{"compound": "Hf₃TaNi₂", "space_group": "Fmm2", "method": "r2SCAN", "plasma frequency ω_p [eV]": 2.74, "square root of the mean-square Fermi velocity [×10⁵ m/s]": 2.62, "electrical resistivity times electron MFP [×10⁻¹⁶ Ω m²]": 18.3, "ħω_p,min [eV]": 2.25, "largest intraband plasma frequency [eV]": 3.14, "resistivity × MFP along the best axis [×10⁻¹⁶ Ω m²]": 14.0}